Computed values

* hcp ruthenium, -2.4% biaxial strain in the (11-20) plane: DFT (r2SCAN) (remark: without LO-TO splitting) highest optical phonon frequency at Γ 303 cm^-1
* Ta₃SbO₁₀ (space group Pm, #6), +1.6% uniaxial strain along [100]: DFT (PBEsol) volume 16.8 Å3/atom
* ordered GaP₀.₈As₀.₂ (space group I4̄m2, #119): GFN1-xTB (tight binding) bulk modulus B 67 GPa
* GeSi7 (space group R3m), -2% biaxial strain in the (0001) plane: DFT-LDA out-of-plane strain normal to (0001) 0.925 %
* Mg₃SeTe₂ (space group P3m1, #156): MACE-MPA-0 (machine-learned potential) polycrystalline shear modulus in the Voigt-Reuss-Hill approximation 13.71 GPa, Young's modulus (Voigt–Reuss–Hill average) 36.98 GPa, stiffness matrix element C11 62.80 GPa, stiffness matrix element C12 31.16 GPa, stiffness matrix element C13 26.92 GPa, stiffness matrix element C33 69.98 GPa
* ordered Ga₀.₈Al₀.₂As (space group Imm2, #44), -2.25% uniaxial strain along [100], other dimensions held: SevenNet-0 (machine-learned potential) energy relative to the unstrained structure 3.875 meV atom⁻¹, axial stress under uniaxial loading (tensile positive) -2.360 GPa
* ordered HgSe₀.₂₅S₀.₇₅ (space group P4̄3m, #215): DFT-LDA volume 25.6 Å3/atom
* ordered MoSe₁.₅Te₀.₅ (space group P3m1, #156), -1% uniaxial strain along [11-20]: PBE+D3(BJ) energy relative to the unstrained structure 1.089 meV atom⁻¹, axial stress under uniaxial loading (tensile positive) -1.697 GPa
* barium iodide (space group P3̄m1, #164): DFT-LDA energy difference ΔE with respect to the Pnma phase 117.5 meV atom⁻¹
* Y₂MgO₄ (space group I4/mmm, #139), at 4 GPa: DFT (r2SCAN) lattice parameter a 3.729 Å, lattice parameter c 11.70 Å, mass density 5.429 g/cc, ⟨dNN⟩ 2.016 Å, shortest O–neighbor distance in the first coordination shell 1.865 Å, longest O bond length in the first coordination shell 2.148 Å
* RuLa₂SbO₆ (space group Fm3̄m, #225): WC density of states N(E) averaged over approximately EF ± 0.2 eV 0.282 states/eV per atom
* Sr2SnTiO6 (space group P4/mmm), started as P4mm: SevenNet-l3i5 (machine-learned potential) energy difference ΔE with respect to the P4/mmm phase 0.00 meV atom⁻¹
* WGeSi (space group Cm), +2% uniaxial strain along [010]: AM05 density of states N(E) averaged over approximately EF ± 0.2 eV 0.143 states/eV per atom
* Sn₂Zr₂S₅Se₃ (space group Pm, #6): r²SCAN+D3(BJ) lattice parameter a 6.521 Å, cell length b 3.708 Å, lattice parameter c 12.08 Å, mass density 4.645 g/cc, ⟨dNN⟩ 2.584 Å, interaxial angle β in the conventional cell 91.49 °
* CrSeTe (space group P3m1, #156): rev-vdW-DF2 volume 22.6 Å3/atom
* VTa₂C₃ (space group I4/mmm, #139): optB88-vdW calculated band gap Eg 0.00 eV